First-principles data

1. half-Heusler GePtTi (#216), Lu on the Pt site (Lu<sub>Pt</sub>), 1 out of 8: TM net spin magnetization integrated over the cell 3 μB, largest on-site spin moment 1.080 μB
2. lithium borohydride phase III: GGA-PBEsol lattice parameter a 6.181 Å, cell length b 5.611 Å, lattice parameter c 5.565 Å
3. tetragonal Al<sub>3</sub>IrLa (#107), (100) surface plane, 4.3 Å thin film: r²SCAN work function Φ 3.03 eV
4. β-B2O3 (Cmc21), (010) surface, 4.6 Å film: HISS calculated direct band gap 9.300 eV
5. cubic AgInIrMg (#216), neutral Ag-on-Ir antisite (Ag<sub>Ir</sub>), 32-atom supercell: r2SCAN+SOC electronic DOS in a window of about ±0.4 eV centered on the Fermi energy 0.374 states/eV per atom
6. orthorhombic Hf<sub>3</sub>In<sub>5</sub> (#65): PET-OMAD-S (machine-learned potential) Voigt–Reuss–Hill shear modulus 42.40 GPa, Young's modulus (Voigt–Reuss–Hill average) 110.1 GPa, maximum zone-centre phonon frequency ω<sub>max</sub> of the modelled cell 166.3 1/cm, isotropic Poisson ratio (VRH) 0.298, aggregate compressional wave velocity V<sub>P</sub> 3.686 km/s, transverse sound velocity v<sub>t</sub> of the polycrystalline aggregate 1.977 km/s
7. tetragonal FPRuSr (#129), (101) surface plane, 14.5 Å thin film: HSE (remark: doubtful: it includes the strain energy of another functional's geometry) surface energy γ 1.14 J/m2
8. tetragonal Al<sub>2</sub>Ir<sub>3</sub>Mo (#123), (110) surface plane, 6.1 Å thin film: GGA-PBEsol surface energy γ 2.79 J/m2